compound & symmetry & case & method & calculated E_gap [eV] & experiment \\
\hline
cubic KTaO3 & - & - & HSE & 3.09 & band gap = 3.5 eV (perovskite) \\
SrYAgS2Se & Cmcm & - & CAM-B3LYP & 5.24 & - \\
CaSr3S4 & Cmmm & - & r²SCAN0 & 4.38 & - \\
YSAt & P2_1/m & in the BiSAt lattice & r²SCAN & 2.89 & - \\
In3AlP3Sb & Pmm2 & (100) plane strained biaxially by +2% & HSE & 0.89 & - \\
LiCdCl3 & Pm-3m & - & HSE06@PBE & 3.12 & - \\
CaAuZn2Si & I4mm & -3.6% uniaxial strain along [100], other dimensions held & HISS & 0.00 & - \\
MgCd2SeTe2 & Cm & pressure: 8 GPa & GGA-PBEsol & 1.38 & - \\